formula & system & functional & remark & energy barrier for hopping into an adjacent Hf vacancy [eV] \\
\hline
Rh_Hf substitutional defect in amorphous Hf41Si11N48 & site average & PBEsol on r²SCAN geometries & not checked against measurements; a learned potential made the glass; some hops don't start from their lowest state; sites were chosen for an easy hop of the host's atom & 0.76 \\
Ir on Hf's site in amorphous Hf41Si11N48 & mean over sites & PBEsol on r²SCAN geometries & not checked against measurements; a learned potential made the glass; some hops don't start from their lowest state; sites were chosen for an easy hop of the host's atom & 0.99 \\